{"formula": "monoclinic Cs₄Li₃MgSbTe₃", "sg": "C2/m", "xc": "r²SCAN+rVV10", "energy above competing phases [meV/atom]": 20}
{"formula": "BiGa2AsO6", "sg": "R3", "xc": "DD-r²SCANH with spin-orbit coupling", "excess of the least direct gap over the band gap by DD-r2SCANH [eV]": 0.06}
{"formula": "cubic LiRh₃Au₄In₈", "sg": "Pm3̄m", "xc": "r2SCAN", "density [g/cm³]": 11.60, "energy above competing phases [meV/atom]": 175, "cohesive energy [eV/atom]": 3.42, "states at Fermi level [per eV per atom]": 0.38}
{"formula": "BaLa2ZnSe5", "sg": "I4/mcm", "xc": "r²SCAN+rVV10", "net moment [μB/atom]": 0.0}
{"formula": "Zr2Cu3", "sg": "I4/mmm", "xc": "r2SCAN", "remark": "the magnetic order is undecided", "largest atomic moment [μB]": 0.25, "magnetisation [T]": 0.00, "size of the spin polarisation at Fermi level [%]": 0.00, "lead of parallel spins over the best other order [meV per magnetic atom]": -2}
{"formula": "trigonal Sc₁₅Mg₆B₁₈F₂", "sg": "P31m", "xc": "r2SCAN", "mean surface energy of the equilibrium shape [J/m²]": 0.75, "share of the equilibrium shape on its main form of face [%]": 71, "flatness of the equilibrium shape": 5.02, "elongation of the equilibrium shape": 1, "sphericity of the equilibrium shape": 0.62, "formation energy of a 5 nm particle [eV per atom]": -0.711}
{"formula": "hexagonal Sc₂NbGaC₂", "sg": "P6₃/mmc", "xc": "r2SCAN", "energy of formation [eV/atom]": -0.7}
{"formula": "B33 HfPt", "case": "(010) slab", "xc": "r2SCAN", "work function [eV]": 4.1}
{"formula": "monoclinic ZnFe₂(AsO₃)₂(OH)₂", "sg": "C2/m", "xc": "r²SCAN+U", "bulk modulus [GPa]": 48}
{"formula": "tetragonal AcNiGa", "sg": "P4/nmm", "case": "hydrogen at an interstitial site", "xc": "r2SCAN", "remark": "in a cell of 12 atoms", "binding energy of one added H atom [eV]": 0.77, "volume that one added H atom takes up [Å³]": 4.7}
{"formula": "tetragonal KZr₂N₃", "sg": "I4/mmm", "xc": "r2SCAN", "volume [Å³/atom]": 16}
{"formula": "orthorhombic AgZn₆AlTe₂S₆", "sg": "Pmn2₁", "xc": "HSE06", "theoretical band gap with spin-orbit coupling [eV]": 2.69}
{"formula": "ErRu3Si2", "sg": "Imma", "case": "compare: mixture", "xc": "PBEsol", "remark": "4f levels left out", "volume in PBEsol [Å³ per atom]": 15.45, "formation energy in PBEsol [eV per atom]": -0.681}
{"formula": "K3LaF6", "sg": "P21/c", "xc": "r2SCAN", "shear modulus [GPa]": 12, "Young's modulus [GPa]": 31}
{"formula": "antiferroelectric PbZrO₃", "xc": "HSE06", "theoretical band gap [eV]": 3.9}
{"formula": "cubic LiPd₂Al", "sg": "Fm3̄m", "case": "(210) slab", "xc": "r2SCAN", "surface energy [J/m2]": 1.5}
{"formula": "In17NbSb6S36", "sg": "Pm", "xc": "HSEsol", "volume [Å³/atom]": 23}
{"formula": "Mg2GeSeBrCl3", "sg": "P3m1", "xc": "r2SCAN", "energy of formation [eV/atom]": -1.6}
{"formula": "tetragonal In₂AsSe", "sg": "P4/mmm", "xc": "r2SCAN", "bulk modulus [GPa]": 67}
{"formula": "orthorhombic Ni₂FeO₂(BO₃)", "sg": "Pbam", "xc": "r²SCAN+U", "largest atomic moment [μB]": 3.96, "magnetisation [T]": 0.41, "lead of parallel spins over the best other order [meV per magnetic atom]": -46}
{"formula": "tetragonal KNaLa₂V₂O₈", "sg": "P4/nmm", "xc": "r2SCAN", "bulk modulus [GPa]": 109}
{"formula": "monoclinic CuNb₂F₁₄", "sg": "C2", "xc": "r²SCAN+rVV10", "energy of formation [eV/atom]": -2.7}
{"formula": "monoclinic Sr₃Fe₂O₆", "sg": "Cc", "xc": "r²SCAN+U", "theoretical least direct gap [eV]": 2.09}
{"formula": "cubic Cs₂RbLuH₆", "sg": "Fm3̄m", "case": "gap: HSE06, wavelength: 589, thickness: 500", "xc": "r²SCAN with independent particles and HSE06's gap", "spread of the onset of absorption between polarisations [eV]": 0.00, "absorption coefficient at 589 nm [per μm]": 0.00, "limiting solar efficiency of a film 500 nm thick [%]": 0.0, "electronic permittivity by independent particles": 2.92, "Abbe number": 19.3}
{"formula": "NaY11Zr3TcO24", "sg": "P1", "xc": "HSE06", "theoretical least direct gap [eV]": 2.38}
{"formula": "monoclinic BaPd(SeO₃)₂", "sg": "C2/c", "xc": "HSE06", "energy of formation [eV/atom]": -1.3}
{"formula": "cubic CaNi₆InN₂", "sg": "Fm3̄m", "xc": "r2SCAN", "density [g/cm³]": 7.67, "energy above competing phases [meV/atom]": 182, "cohesive energy [eV/atom]": 4.31, "states at Fermi level [per eV per atom]": 0.63}
{"formula": "Mg7MnGa8Al8O32", "sg": "C2", "xc": "HSE06", "theoretical band gap [eV]": 3.0}
{"formula": "monoclinic Ni₇AuGa₁₆S₃₂", "sg": "C2/m", "xc": "HSE06", "theoretical band gap [eV]": 1.2}
{"formula": "CeGdO3F", "sg": "Cmme", "xc": "r2SCAN", "volume [Å³/atom]": 14}
{"formula": "tetragonal KIr₈Ga₆Bi₂", "sg": "P4/mmm", "xc": "r2SCAN", "volume [Å³/atom]": 18}
{"formula": "monoclinic Mg₂₂Ti₆O₂₇", "sg": "P2/m", "xc": "r2SCAN", "volume [Å³/atom]": 10}